DFT results

InAl2N3 (P3m1) | TPSS | calculated bandgap 0.99 eV
GaAlP2 (P3m1), -2% biaxial strain in the (0001) plane | PBEsol+D3 | volume per atom 19.7 A^3/atom
Ga3Pt2 (#164), lattice parameters set to Pt2Al3 values | DFT-PBEsol | mean nearest-neighbor separation 2.503 angstrom | mean first-shell distance ⟨R⟩ for the Ga site 2.747 angstrom
Ba2PI (#166) | DFT (LDA) | volume per atom 37.7 A^3/atom